Simulation summary

PrAg2Ge2 (space group I4/mmm) by r2SCAN meta-GGA -> bulk modulus 90 GPa
NiRhCu (space group P21/m) by HSE06 hybrid DFT -> calculated band gap 0.0 eV
O9S3V (space group Cc, no. 9) by r2SCAN+U -> energy above hull 89 meV/atom, density 2.69 g/cm³
AcAlO6Ru (space group P-31c, no. 163) by r2SCAN meta-GGA -> hole mass (in the ab plane) 8.2 m_e, hole mass (along c) 6.5 m_e
Pa2RaS5 (space group I4/mcm, no. 140) by r2SCAN+rVV10 -> magnetisation 0.12 T, spin polarisation at Fermi level 93 %
Ca2Pd2Cu (space group Immm) by r2SCAN meta-GGA -> mean Bader basin volume (Ca) 14.3 Å³, mean Bader basin volume (Pd) 26.8 Å³, mean Bader basin volume (Cu) 20.5 Å³
O4TiV (space group C2, no. 5) by r2SCAN+U -> calculated band gap 0.5 eV
AlPt2V (space group P4/mmm, no. 123) by r2SCAN meta-GGA -> absorption of a small sphere in water (400 to 700 nm) 11 μm²/μm³, absorption of a small sphere in water (700 to 1350 nm) 4.6 μm²/μm³
Y2PtZn5 (space group Cmcm) by r2SCAN meta-GGA -> colour CIELAB (L*) 86, colour CIELAB (a*) -1, colour CIELAB (b*) 15, colour CIELAB (C*) 15
AgLuO8S2 (space group P21/m, no. 11) by r2SCAN shifted to the HSE06 gap -> onset of direct absorption at 1 per μm 5.90 eV, calculated onset above band gap 0.81 eV, onset of direct absorption at 10 per μm 8.42 eV, direct absorption at 589 nm 0.00 per μm, efficiency of an ideal solar cell 0.5 μm thick by direct absorption 0.0 %
Ca4NiZn3 (space group Pmm2, no. 25) by r2SCAN meta-GGA -> elastic constant (C44) 19.1 GPa, elastic constant (C55) 22.1 GPa, elastic constant (C66) 25.1 GPa
CoF9V2 (space group C2, no. 5) by HSE06 hybrid DFT -> calculated band gap 0.0 eV